Simulation summary

* C2N2Se (No. 64): r2SCAN+D4 electron band mass 1.29 m₀
* BaAuF5 (P-1): HSE06 hybrid DFT (remark: doubtful) electron band mass 2.00 m₀
* C18H10Cl2O2S2 (No. 2), -3.6% strain along [100], no Poisson relaxation: DFT-LDA (remark: doubtful) electron band mass 6.97 m₀
* RaBi2O6 (P-31m), on the lattice of RaSb2O6: DFT (PBEsol) electron band mass 0.39 m₀
* C10H5ClO3 (No. 2), at p = 4 GPa: r2SCAN+D3(BJ) electron band mass 2.88 m₀
* Ag2CO3 (No. 11), +1.5% strain along [100], no Poisson relaxation: r2SCAN meta-GGA electron band mass 0.72 m₀
* XeC2O4F2 (C2/m), -3% biaxial strain in the (100) plane: HSE12 electron band mass 2.33 m₀
* Al2AsBP2 (No. 156): MVS electron band mass 0.32 m₀
* ScPb2TaO6 (I4/m): r2SCAN meta-GGA electron band mass 0.31 m₀
* PbCdF4 (P4/mmm): HSE06 hybrid DFT electron band mass 0.49 m₀
* GaO4Sb (No. 13): r2SCAN meta-GGA electron band mass 0.23 m₀
* InGaAlSb3 (Cm): MS-PBEl electron band mass 0.03 m₀